DFT results

formula & space group & case & functional & remark & result \\
\hline
solid Ti(C4H9Se)2(C5H5)2 (C4H9Se has SMILES CC(C)(C)[Se-]) & - & molecular crystal, space group C2/c, 2 formula units per primitive cell, an ordered model of a disordered crystal & r2SCAN+rVV10//rev-vdW-DF2 & the same calculation in rev-vdW-DF2 missed its lab check on differences between like compounds & E$_{sub}$ (no ZPE or thermal corrections) 129.6 kJ mol⁻¹; heat of sublimation at 298 K 127.6 kJ mol⁻¹ \\
missing O atom with 2 H atoms added, near the boundary of amorphous HfO$_{2}$ on amorphous InGa$_{3}$Zn$_{2}$O$_{8}$ & - & 6.3 Å into the amorphous InGa3Zn2O8 from interface 1 & HISS & one site in one model; the passivant doesn't stay bonded at the defect; a nearby site is lower; a lower state of another sort isn't counted; not checked against measurements & binding energy of 2 H relative to free atoms (positive = bound), with the Fermi level at the conduction band minimum of amorphous InGa$_{3}$Zn$_{2}$O$_{8}$ 4.15 eV \\
gas-phase reaction TiBr3 → TiBr2 + Br & - & - & a collision-limit estimate on ωB97M(2)//PBE0-D3(BJ) & not checked against measurements & upper limit of log10 k∞ (k∞ in s⁻¹) at 200 °C -23.7; upper limit of log10 k∞ (k∞ in s⁻¹) at 300 °C -16.7; upper limit of log10 k∞ (k∞ in s⁻¹) at 400 °C -11.7 \\
a perfect crystal of CsCl-type NiAl & - & pulled normal to (111) at 0 K with the lateral lattice held and no shear, in its smallest cell, which allows no slip, tension positive & RPBE & - & axial stress at an applied strain of 30% 23.2 GPa; axial stress at an applied strain of 33% 23.0 GPa \\
amorphous indium gallium zinc oxide with an atomic ratio of In:Ga:Zn = 2:1:1 & - & O atom (bonded to 3 In; 2.84 Å from the defect) at interstitial H (charge -1; as H on metal; nearest metals In at 1.9 Å, In at 2.0 Å, Ga at 3.2 Å, Ga at 3.3 Å and In at 3.3 Å) & r2SCAN & not checked against measurements; a learned potential made the glass; usually not the lowest form at this charge; without the cell's charged background, about 0.2 eV higher per unit of positive charge; with the core hole its sign may differ & initial-state contribution to the O 1s binding energy shift from the average over O atoms in the defect-free film -0.56 eV; O 1s BE shift (initial state only, same atom, defective minus pristine) -0.07 eV \\
isolated neutral Sb–Sb atom pair & - & lowest electronic state found, relative to the separate atoms & scalar-relativistic Hartree-Fock & not checked against measurements & energy relative to the separated atoms at R = 1.4 Å 57.81 eV; energy relative to the separated atoms at R = 1.5 Å 39.10 eV; energy relative to the separated atoms at R = 1.6 Å 26.35 eV; energy relative to the separated atoms at R = 1.8 Å 11.36 eV; energy relative to the separated atoms at R = 2 Å 4.228 eV; energy relative to the separated atoms at R = 2.2 Å 1.134 eV \\
amorphous SiO$_{2}$ surface model (OH coverage = 4.1 nm⁻²) & - & band of the O-H stretch of OH bonded to Si (one mode per cell) at the reacting site after the step O-H* + O-Hf(NEtMe)3* → (O)2Hf(NEtMe)2* + HNEtMe (earlier: Hf(NEtMe)4 binds at O-H and loses NEtMe as HNEtMe), 1.5 nm² cell & PBEsol & such values missed their lab check in r2SCAN+rVV10; one small patch, and a learned potential made the glass; the product may have lower forms & harmonic frequency 3629 cm-1 \\
gaseous SiClBr2 & - & name: dibromochlorosilyl radical & r2SCAN-D4//ωB97X-D3(BJ) & - & first adiabatic ionization energy 7.79 eV \\
the gas-phase dissociative ionization e⁻ + MoH(CO)2 → Mo(CO)2⁺ + H + 2 e⁻ & - & - & B2GP-PLYP-D3(BJ)//ωB97X-D3(BJ) & not checked against measurements & 0 K thermochemical limit for the reaction 9.85 eV \\
InGaZnO4 & P2/m & Li on Zn's site next to interstitial H, with its cations ordered, in its lowest form at each charge & HSE06 & not checked against measurements & V$_{rel}$ (q = 0) 0.0 Å3; strain derivative of the formation energy in charge state 0 under tensile biaxial strain in the (001) plane 28 meV/%; strain derivative of the defect formation energy under uniaxial tension along [100], charge state 0 3 meV/% \\
amorphous indium gallium zinc oxide with an atomic ratio of In:Ga:Zn = 2:2:1 & - & Ga atom (bonded to 5 O; 3.82 Å from the defect) at interstitial H (charge -1; as H on metal; nearest metals Zn at 1.6 Å, In at 1.9 Å, In at 3.0 Å, Zn at 3.3 Å and Zn at 3.3 Å) & r2SCAN & not checked against measurements; a learned potential made the glass; usually not the lowest form at this charge; includes a lasting rearrangement of the glass; without the cell's charged background, about 0.2 eV higher per unit of positive charge; with the core hole its sign may differ & initial-state contribution to the Ga 1s binding energy shift from the average over Ga atoms in the defect-free film 0.30 eV; Ga 1s BE shift (initial state only, same atom, defective minus pristine) 0.14 eV \\
octafluorocyclobutane adsorbed on bare Cu(111) & - & coverage 1.14 per nm², intact & r2SCAN+rVV10 & - & minimum nonbonded F(ads)···Cu(surf) distance 3.02 Å \\
MoO$_{2}$Cl$_{2}$ on the (101) face of fluorinated anatase TiO$_{2}$ with 5.2 terminal F and 5.2 bridging F per nm² & - & coverage 0.86 per nm², intact & r2SCAN+rVV10 & at best metastable, as a reacted form is lower in r2SCAN+rVV10 & net QTAIM charge of the adsorbate 0.03 e; VL shift upon adsorption 0.01 eV \\
fcc Ir & Fm-3m & Mn on Ir's site next to a vacancy of Ir, in the lowest form on its migration path & RPBE & a rival form or path lies close; the same calculation in PBEsol missed its lab check & lowest eigenvalue of the elastic dipole tensor (positive for lattice expansion) -14.2 eV; P$_{2}$, elastic dipole tensor eigenvalue with P$_{1}$ ≤ P$_{2}$ ≤ P$_{3}$ (positive for expansion) -13.6 eV; largest principal value of the elastic dipole tensor (positive for lattice expansion) -13.6 eV \\
gaseous CF & - & name: carbon monofluoride & B2GP-PLYP-D3(BJ)//ωB97X-D3(BJ) & not checked against measurements & VIE 9.68 eV; vertical first electron affinity 0.11 eV; anion vertical detachment energy 0.83 eV \\
reaction Rh(acac)2* + O* → Rh(acac)* + CH3C(O)2CHC(CH3)O* on Rh(211) & - & acac: acetylacetonate & harmonic transition-state theory on RPBE//rev-vdW-DF2 & DFT didn't follow the whole path; further bonds break past the saddle & log10 of the forward rate coefficient in s⁻¹ per surface site at 200 °C, for unit coverages of the reactants -4.1; log10 of the forward rate coefficient in s⁻¹ per surface site at 300 °C, for unit coverages of the reactants -1.1; log10 of the forward rate coefficient in s⁻¹ per surface site at 400 °C, for unit coverages of the reactants 1.0; log₁₀(k_−1/s⁻¹), reverse step, per site with θ = 1 for each reacting adsorbate, T = 300 °C 10.2 \\